First-principles data

Formula  Space group  Case  Method  Result
Sc₆RuP₂  P31m  substitutional zirconium impurity at the scandium site (11-fold site), substituted fraction x = 1/18  DFT-r2SCAN  density of states within about 0.4 eV of the Fermi level 0.855 states/eV per atom
Pb₆SSe₄Te  P1  neutral tellurium antisite on the selenium site (site 4 of 4), 36-atom cell, chemical potentials of the pure elements  DFT-PBEsol  defect formation energy 0.44 eV
Sc₆Ru₆ZnGa₁₇  Fm3̄m  -  r²SCAN+SOC  density of states within about 0.4 eV of the Fermi level 0.347 states/eV per atom
ordered Mg₀.₅Cd₀.₂₅Zn₀.₂₅Se  Cm  neutral selenium-site vacancy (next to 1 Cd, 2 Mg and 1 Zn), periodic cell with 32 atoms  DFT-HSE06  mean outward shift of the defect site's first shell of neighbours -0.210 Å; largest shift of a host atom 1.058 Å